DFT results

formula, symmetry, system, method, result
Ta2CN, "P-3m1, No. 164", "neutral tantalum monovacancy (V_{Ta}) (next to 3 C and 3 N), relative to the pure elements, supercell of 32 atoms", GGA-PBEsol, formation energy 3.8 eV
La2Pd4Pt2Ga, "C2/m, No. 12", -, MACE-MPA-0 (machine-learned potential), bulk modulus 110 GPa